First-principles data

crystal, functional, remark, result
S solute diffusion along the fcc-Cu Σ7 (321)/[-111] symmetric tilt GB, RPBE, the same calculation in r2SCAN missed its lab check; may depend on the cell's width, S interstitial(cy) migration barrier along [-111] 0.79 eV; S interstitial(cy) migration barrier along [1-45] 0.79 eV
S diffusion along the bcc Mo Σ5[001](310) STGB, DFT-r2SCAN, this method missed its lab check, S interstitial(cy) migration barrier along [001] 1.34 eV; S interstitial(cy) migration barrier along [1-30] 1.34 eV
S diffusion along the Σ7 (21-30)[0001] symmetric tilt grain boundary in hcp Ru, DFT-PBEsol, the same calculation in r2SCAN missed its lab check; may depend on the cell's width, S interstitial(cy) migration barrier along [4-510] 3.36 eV